Computed values

1. AlAs (110) [F-43m] on top of CdS (110) [F-43m]: r2SCAN+rVV10 ideal work of separation 1.62 J/m2, closest approach of atoms across the junction 2.30 Å, interface dipole potential step 0.12 eV
2. YSi2 (10-10) [P6/mmm] on top of ZrSiO4 (100) [I4_1/amd]: r2SCAN+rVV10 (remark: this method failed a lab check: work of separation) work of separation W_sep 0.63 J/m2
3. I-42d CuGaTe2(110) on F-43m AlSb(110): r2SCAN+rVV10 (remark: this method missed its lab check) conduction band lineup (CuGaTe2 measured from AlSb) -0.39 eV
4. ErSb (100) [Fm-3m] on top of AcH2 (111) [Fm-3m]: r2SCAN+rVV10 work of separation W_sep 1.17 J/m2, d_min (film–substrate) 2.26 Å, junction contact potential 1.81 eV